DFT results

Crystal & Symmetry & observed & Method & Remark & Result \\
\hline
KHgF$_{3}$(100) [Pm$\bar{3}$m] with an Ag(100) [Fm$\bar{3}$m] overlayer & - & - & r²SCAN+rVV10 & this method failed a lab check: work of separation & work of separation 1.58 J/m² \\
SrBi$_{2}$Ta$_{2}$O$_{9}$(110) [Cmc2$_{1}$] with a BeO(10$\bar{1}$0) [P6$_{3}$mc] overlayer & - & - & r²SCAN+rVV10 & - & work of separation 0.899 J/m²; shortest distance across 1.60 Å; interface dipole 0.602 eV \\
SrMnO$_{3}$(100) [Pm$\bar{3}$m] with a NaMgF$_{3}$(010) [Pnma] overlayer & - & - & r²SCAN+rVV10 & - & work of separation 1.94 J/m²; shortest distance across 1.94 Å; interface dipole -1.29 eV \\
Ir$_{5}$Zn$_{2}$GaAl$_{2}$ & P4/mmm & - & DFT (PBEsol) & - & volume 13 Å³ per atom \\
zinc monosulfide & Pbam & ZnS (sphalerite, F-43m): bulk modulus = 76.9 GPa & r2SCAN meta-GGA & - & bulk modulus 76 GPa \\
MgCO$_{3}$(10$\bar{1}$4) with a Ru(0001) overlayer & - & - & r²SCAN+rVV10 & - & spacing 2.30 Å \\
Pnma CaTiO3(001) on Pnma YScO3(100) & - & - & r²SCAN+rVV10 with HSE06 band edges & - & valence offset (film less substrate) -0.112 eV; conduction offset (film less substrate) -2.49 eV \\
ZrTa$_{3}$Re$_{4}$ & Im$\bar{3}$m & - & r2SCAN meta-GGA & - & formation energy -0.4 eV per atom \\